Crystal & Symmetry & expt. & Functional & Result \\
\hline
Li5VP3 & Imm2 & - & DFT-r2SCAN & volumetric mass density 2.03 g cm⁻³; E$_{compound}$ − E$_{competing}$ phases 40 meV per atom; cohesive energy 3.29 eV per atom \\
ZrTaV$_{2}$Se$_{6}$ & P6$_{3}$, #173 & - & r²SCAN+rVV10 & volumetric mass density 6.75 g cm⁻³; E$_{compound}$ − E$_{competing}$ phases 37 meV per atom; cohesive energy 5.20 eV per atom; N(E$_{F}$) 0.23 per eV per atom \\
TiMo$_{2}$In & P4/nmm, #129 & - & DFT-r2SCAN & volumetric mass density 8.24 g cm⁻³; E$_{compound}$ − E$_{competing}$ phases 115 meV per atom; cohesive energy 4.66 eV per atom; N(E$_{F}$) 0.64 per eV per atom \\
HfFe & Pm-3m & - & DFT-r2SCAN & volumetric mass density 12.66 g cm⁻³; cohesive energy 5.64 eV per atom; N(E$_{F}$) 0.341 per eV per atom \\
YBiIn2O6 & P21/m & - & r²SCAN+rVV10 & volumetric mass density 7.86 g cm⁻³; E$_{compound}$ − E$_{competing}$ phases 33 meV per atom \\
orthorhombic RuB$_{2}$ & - & density 7.567 g/cm³ (X-ray) & DFT-r2SCAN & volumetric mass density 7.58 g cm⁻³; E$_{compound}$ − E$_{competing}$ phases -14 meV per atom; cohesive energy 6.54 eV per atom; N(E$_{F}$) 0.18 per eV per atom \\
Zn2O(CN2) & P4/nmm & - & r²SCAN+rVV10 & volumetric mass density 4.82 g cm⁻³; E$_{compound}$ − E$_{competing}$ phases 259 meV per atom; cohesive energy 4.33 eV per atom \\
Mn$_{5}$PtAs$_{2}$ & P2$_{1}$/c, #14 & - & r²SCAN+rVV10 & volumetric mass density 7.95 g cm⁻³; E$_{compound}$ − E$_{competing}$ phases 132 meV per atom; cohesive energy 4.03 eV per atom; N(E$_{F}$) 0.39 per eV per atom \\
SnOS & P$\bar{1}$, #2 & SnOS (phase not stated): density 5.31 g/cm³ (experimental, not X-ray) & r²SCAN+rVV10 & volumetric mass density 5.27 g cm⁻³; E$_{compound}$ − E$_{competing}$ phases 72 meV per atom; cohesive energy 4.30 eV per atom \\
BaZrSnO5 & Cm & - & DFT-r2SCAN & volumetric mass density 6.07 g cm⁻³; E$_{compound}$ − E$_{competing}$ phases 87 meV per atom; cohesive energy 6.02 eV per atom \\
Y2Cu2S3 & R-3m & - & DFT-r2SCAN & volumetric mass density 5.28 g cm⁻³; E$_{compound}$ − E$_{competing}$ phases 367 meV per atom; cohesive energy 4.91 eV per atom; N(E$_{F}$) 0.27 per eV per atom \\
Cu$_{2}$GeSb$_{2}$S$_{6}$ & I$\bar{4}$2m, #121 & - & optB86b-vdW & volumetric mass density 3.98 g cm⁻³; E$_{compound}$ − E$_{competing}$ phases 60 meV per atom \\
Zr$_{4}$Mn$_{6}$InGa & P$\bar{3}$m1, #164 & - & DFT-r2SCAN & volumetric mass density 6.82 g cm⁻³; E$_{compound}$ − E$_{competing}$ phases 19 meV per atom; cohesive energy 4.21 eV per atom; N(E$_{F}$) 0.75 per eV per atom \\
CdZnSe$_{2}$ & I$\bar{4}$2d, #122 & - & DFT-r2SCAN & volumetric mass density 5.45 g cm⁻³; E$_{compound}$ − E$_{competing}$ phases 5 meV per atom; cohesive energy 2.70 eV per atom \\
Cu$_{4}$HfO$_{4}$ & P2$_{1}$, #4 & - & DFT-r2SCAN & volumetric mass density 7.62 g cm⁻³; E$_{compound}$ − E$_{competing}$ phases 90 meV per atom; cohesive energy 5.22 eV per atom \\
Sn$_{2}$ClF$_{3}$ & P2$_{1}$3, #198 & - & DFT-r2SCAN & volumetric mass density 4.57 g cm⁻³; E$_{compound}$ − E$_{competing}$ phases -16 meV per atom; cohesive energy 3.86 eV per atom \\